When an O atom (bonded to 1 In, 1 Ga and 1 Zn; 1.92 Å from the defect) at interstitial H (charge +1; as a hydroxyl; nearest metals Ga at 2.3 Å, Zn at 2.6 Å, Zn at 2.8 Å, Ga at 3.3 Å and In at 3.5 Å) in a-InGaZnO4 at a low density of 5.24 g/cm³ is calculated with r²SCAN (remark: not checked against measurements; a learned potential made the glass; without the cell's charged background, about 0.2 eV higher per unit of positive charge; with the core hole its sign may differ), the initial-state O 1s core-level shift (CLS) from the mean O binding energy in the defect-free film is -0.13 eV and the initial-state oxygen 1s core-electron binding energy minus that of the same atom without the defect is 0.04 eV.